According to r2SCAN-L, Al₃Au₃Zr₂Sc (space group Amm2, orthorhombic) (+1% biaxial strain in the (001) plane) has a volume of 19 Å³/atom.

According to PBEsol, PdNiSi2 (space group P21/m) (at 6 GPa) has a volume of 13 Å³/atom.

According to r2SCAN, Pt₂MgSi₂ (space group Cmcm, orthorhombic) has a volume of 16 Å³/atom.

According to MACE-MPA-0 (machine-learned potential), OsO₃ (space group P6/mmm, hexagonal) has a volume of 11 Å³/atom.

At the r2SCAN level, InNiSb (space group F-43m) shows a volume of 20 Å³/atom.

According to PBEsol, AlCu₄Sc₅ (space group P4/mmm, tetragonal) (+1.5% uniaxial strain along [100]) has a volume of 17 Å³/atom.

According to PET-OMat-S (machine-learned potential), BAl₃P₂As₂ (space group Cmm2, orthorhombic) has a volume of 20 Å³/atom.

At the rev-vdW-DF2 level, Al₆Se₅S (space group P3m1, trigonal) (at 1.5 GPa) shows a volume of 23 Å³/atom.

At the PBEsol level, ZnAu₆La₂ (space group P3̄m1, trigonal) shows a volume of 21 Å³/atom.

At the PBEsol level, SrMgZnF6 (space group P312) (+0.5% biaxial strain in the (0001) plane) shows a volume of 14 Å³/atom.

According to PBEsol, Zn₃RuMg₄ (space group P4/mmm, tetragonal) has a volume of 17 Å³/atom.

At the PET-OMat-S (machine-learned potential) level, MoTaSi₃C₅ (space group P3m1, trigonal) shows a volume of 12 Å³/atom.